r2SCAN meta-GGA gives an Ru atom occupying an Ta site in amorphous Cu$_{50}$Ta$_{50}$ (mean over sites) (remark: not checked against measurements; a learned potential made the glass; only 2 sites gave a value; sites were chosen for an easy hop of the host's atom) a solute–vacancy binding energy for an adjacent Ta vacancy (positive = attraction) of -0.46 eV and an energy barrier for hopping into an adjacent Ta vacancy of 0.96 eV.
PBE0-D3(BJ)/SMD//B3LYP-D4 with no outer waters predicts that the aqueous-phase ligand exchange [Cu(H$_2$O)$_6$]²⁺ + C$_4$H$_4$O$_5$²⁻ → [Cu(C$_4$H$_4$O$_5$)(H$_2$O)$_5$] + H$_2$O (ligand, in any protonation state: L-malate) (remark: the same calculation in ωB97M-V/SMD missed its lab check; the method's mean absolute error on like measurements is 8.8 log units) has a binding constant expressed as log10 K at 25 °C of 14.3.